DFT results

r2SCAN gives the (001) surface of Ca2Fe2Si2C [C2/m] (ending in Ca over Si) a work function of 2.71 eV.
r2SCAN gives a (101)-oriented InPd6Ti surface [P4/mmm, tetragonal] (2 Pd termination above TiPd) a work function of 4.34 eV.
r2SCAN gives a (001)-oriented S3Sc6Se2 surface [C2/m, monoclinic] (half a plane of Se termination above 3 Sc) a work function of 4.37 eV.
r2SCAN gives a (100)-oriented tetragonal IrTi surface (half a plane of Ir termination above Ti) a work function of 4.32 eV.
r2SCAN predicts that the (0001) surface of Ti9O2N4 [P-3c1] (ending in N over 3 Ti and N) has a work function of 4.74 eV.
r2SCAN predicts that a (10-10)-oriented Mg5Rh2 surface [P6_3/mmc, hexagonal] (half a plane of Mg termination above Mg) has a work function of 3.65 eV.
r2SCAN gives the (001) surface of Zr2TiInN [P4/mmm] (ending in TiIn over Zr2N) a work function of 3.76 eV.
r2SCAN predicts that a (110)-oriented C15 W2Zr surface (W termination above ZrW) has a work function of 3.64 eV.
r2SCAN gives a (11-20)-oriented Fe3Rh4Zn surface [R-3m, rhombohedral] (Fe3Rh4Zn termination above Fe3Rh4Zn) a work function of 4.69 eV.
r2SCAN+rVV10 gives a (11-1)-oriented AsSe4Te surface [C2/m, monoclinic] (AsTe termination above Se) a work function of 4.94 eV.
r2SCAN predicts that a (100)-oriented Al4Fe3Ni surface [P4/mmm, tetragonal] (Fe3Ni termination above 4 Al) has a work function of 4.02 eV.
r2SCAN predicts that a (10-10)-oriented CaCu5-type Cu5Sr surface (SrCu termination above Cu) has a work function of 2.77 eV.
r2SCAN predicts that the (011) surface of TiAsSe [Immm] (ending in Se over As) has a work function of 5.13 eV.
r2SCAN gives a (10-11)-oriented CaCu5-type Cu5Y surface (half a plane of Cu termination above Cu and YCu2) a work function of 4.13 eV.
r2SCAN predicts that a (100)-oriented NTi2Zr surface [Cmmm, orthorhombic] (NTi2Zr termination above NTi2Zr) has a work function of 4.17 eV.
r2SCAN gives a (21-30)-oriented AuNdSn surface [P6_3/mmc, hexagonal] (half a plane of Nd termination above AuSn) a work function of 3.45 eV.
r2SCAN predicts that a (101)-oriented Be12W surface [I4/mmm, tetragonal] (Be termination above 4 Be) has a work function of 4.77 eV.
r2SCAN predicts that a (10-11)-oriented Al3RhY10 surface [P6_3/mmc, hexagonal] (half a plane of Y termination above Y and 2 Al) has a work function of 3.14 eV.
r2SCAN predicts that the (0001) surface of Zr5Pb3O [P63/mcm] (ending in half a plane of Zr2O over Zr3Pb3) has a work function of 3.31 eV.
r2SCAN predicts that a (101)-oriented CuTi2 surface [I4/mmm, tetragonal] (half a plane of Cu termination above Ti) has a work function of 3.88 eV.
r2SCAN gives a (111)-oriented AgAuZn2 surface [Fm-3m, cubic] (Zn termination above Au) a work function of 4.26 eV.
r2SCAN predicts that a (100)-oriented Mo3TaW8 surface [C2/m, monoclinic] (TaMo termination above WMo) has a work function of 3.60 eV.
r2SCAN gives the (111) surface of Mn2FeGe [F-43m] (ending in half a plane of Mn over Mn and Fe) a work function of 4.07 eV.
r2SCAN gives a (100)-oriented PdSb3Zr2 surface [P-4m2, tetragonal] (ZrSb2 termination above ZrPdSb) a work function of 4.29 eV.
r2SCAN gives a (101)-oriented La5Si3 surface [I4/mcm, tetragonal] (La termination above La and Si) a work function of 2.57 eV.
r2SCAN gives a (103)-oriented CaCoNiSi2 surface [I-4m2, tetragonal] (Ni termination above Si) a work function of 3.85 eV.
r2SCAN gives the (103) surface of YPd2Ge2 [I4/mmm] (ending in Pd over Ge) a work function of 4.18 eV.
r2SCAN predicts that a (10-10)-oriented Fe6ScSn6 surface [P6/mmm, hexagonal] (2 Sn termination above 4 Fe) has a work function of 4.62 eV.
r2SCAN gives a (010)-oriented Al5Co6Ga surface [Cmmm, orthorhombic] (Co2Al2 termination above Co2Al2) a work function of 4.76 eV.
r2SCAN predicts that a (110)-oriented CrO4Tb surface [I4_1/amd, tetragonal] (2 O termination above TbCr, pattern: 2 of 2 that end so) has a work function of 4.97 eV.
r2SCAN gives a (110)-oriented Fe8N surface [I4/mmm, tetragonal] (Fe4N termination above 4 Fe) a work function of 4.68 eV.
r2SCAN gives a (10-11)-oriented Au2NbS4V surface [P-6m2, hexagonal] (half a plane of S termination above S and V) a work function of 4.68 eV.